Calculated properties

| Crystal | Case | Method | Remark | As-H bond length, charge state -1 [angstrom] | Harmonic As-H bond-stretching frequency, q = -1 [cm^-1] | Anharmonic As–H stretch-mode frequency at charge state -1 [cm^-1] | Harmonic As-D stretching-mode wavenumber in the -1 charge state [cm^-1] | ν<sub>anh</sub>(As-D), charge -1 [cm^-1] |
|---|---|---|---|---|---|---|---|---|
| Ga vacancy with added 2 H near the interface of Al2O3 on As-terminated In0.5Ga0.5As(001) | 5.4 Å into the In0.5Ga0.5As from interface 1, the upper As-terminated (001) face of In0.5Ga0.5As against Al2O3 | DFT (r2SCAN) | one site in one model; this method missed its lab check | 1.521 | 2066 | 1943 | 1471 | 1409 |